Relaxed structures from a DFT study of the aqueous cleavage of the Si-O bond of Si(CH2Cl)(CH3)2-OSiH3 (a cluster model of a silylated oxide or low-k film) by F⁻; 3 further explicit waters

They can include metastable forms and fragments. Learned potentials proposed many of the starting structures.

The reactants' complex (3 C, 1 Cl, 1 F, 17 H, 4 O and 2 Si atoms, charge -1, singlet), relaxed in B3LYP-D4 in a continuum of water:
28
pbc="F F F"
C -0.502 -2.584 1.64
Si -0.229 -1.251 0.377
C -0.479 -1.836 -1.365
C 1.516 -0.55 0.53
Cl 1.756 0.245 2.157
O -1.277 0.014 0.659
Si -1.922 0.89 1.901
F 0.836 2.453 -1.913
O 2.19 0.51 -2.953
O 1.467 3.252 0.469
O -1.636 1.66 -1.733
H -1.531 -2.972 1.577
H -0.334 -2.215 2.664
H 0.193 -3.421 1.458
H -1.496 -2.24 -1.494
H 0.241 -2.635 -1.606
H -0.339 -1.015 -2.086
H 2.288 -1.327 0.445
H 1.715 0.224 -0.222
H -1.234 2.198 2.004
H -3.357 1.114 1.606
H -1.785 0.152 3.179
H 1.66 1.248 -2.536
H 1.849 -0.298 -2.544
H 1.481 2.465 1.035
H 1.227 2.915 -0.44
H -1.603 1.029 -0.994
H -0.695 1.977 -1.816

The products' complex (3 C, 1 Cl, 1 F, 17 H, 4 O and 2 Si atoms, charge -1, singlet), relaxed in B3LYP-D4 in a continuum of water:
28
pbc="F F F"
C -1.852 -1.191 -1.546
Si -0.096 -1.637 -1.165
C 0.376 -3.361 -1.632
C 0.282 -1.245 0.633
Cl 2.024 -1.559 1.062
O -0.458 2.132 0.98
Si -2.045 1.945 1.12
F 0.862 -0.618 -2.042
O 1.378 1.734 2.77
O 1.064 2.158 -1.133
O 3.205 2.241 0.682
H -2.537 -1.783 -0.918
H -2.044 -0.123 -1.354
H -2.083 -1.402 -2.602
H 1.442 -3.556 -1.434
H -0.221 -4.08 -1.047
H 0.179 -3.542 -2.701
H -0.328 -1.866 1.304
H 0.086 -0.188 0.862
H -2.659 2.853 2.144
H -2.779 2.218 -0.158
H -2.45 0.56 1.525
H 1.387 0.788 2.973
H 0.615 1.858 2.112
H 0.419 2.127 -0.354
H 2.536 2.216 -0.039
H 2.668 2.05 1.483
H 1.03 1.271 -1.527

An intermediate (3 C, 1 Cl, 1 F, 17 H, 4 O and 2 Si atoms, charge -1, singlet), relaxed in B3LYP-D4 in a continuum of water:
28
pbc="F F F"
C -0.546 1.055 -2.446
Si -0.077 0.143 -0.869
C 1.711 -0.42 -0.659
C -1.538 -0.536 0.184
Cl -2.383 0.583 1.362
O 0.178 1.603 0.152
Si -0.349 3.137 0.247
F -0.373 -1.558 -1.74
O 0.969 0.467 2.52
O 0.334 -3.53 -0.133
O 0.785 -2.375 2.432
H 0.117 1.922 -2.609
H -1.575 1.445 -2.368
H -0.498 0.411 -3.335
H 2.069 -0.942 -1.559
H 2.38 0.43 -0.453
H 1.801 -1.125 0.182
H -2.335 -0.882 -0.485
H -1.215 -1.393 0.788
H -1.663 3.353 -0.415
H 0.621 4.069 -0.398
H -0.472 3.544 1.673
H 0.679 0.922 1.69
H 0.309 0.722 3.181
H -0.425 -4.127 -0.063
H 0.045 -2.822 -0.766
H 0.621 -2.699 1.52
H 0.83 -1.397 2.366

A reactant or product on its own (3 C, 1 Cl, 11 H, 1 O and 2 Si atoms, singlet), relaxed in B3LYP-D4 in a continuum of water:
18
pbc="F F F"
C -0.758 1.042 1.88
Si -0.18 -0.002 0.457
C 1.133 -1.222 0.944
C -1.672 -0.904 -0.266
Cl -1.213 -1.819 -1.777
O 0.403 1.002 -0.726
Si 1.142 1.076 -2.189
H -1.189 0.407 2.672
H -1.528 1.763 1.559
H 0.085 1.605 2.314
H 1.471 -1.816 0.081
H 2.007 -0.701 1.368
H 0.745 -1.917 1.708
H -2.473 -0.21 -0.557
H -2.088 -1.643 0.434
H 0.132 1.167 -3.271
H 1.99 2.292 -2.217
H 1.993 -0.119 -2.412

A reactant or product on its own (3 C, 1 Cl, 1 F, 8 H and 1 Si atoms, singlet), relaxed in B3LYP-D4 in a continuum of water:
14
pbc="F F F"
C -1.191 1.057 0.901
Si 0.021 -0.227 0.344
C 1.737 0.41 0.076
F 0.096 -1.378 1.515
C -0.657 -1.106 -1.176
Cl 0.455 -2.418 -1.775
H -1.298 1.835 0.127
H -0.843 1.542 1.828
H -2.183 0.615 1.088
H 2.115 0.9 0.987
H 2.431 -0.399 -0.201
H 1.733 1.155 -0.737
H -1.624 -1.584 -0.968
H -0.792 -0.401 -2.009
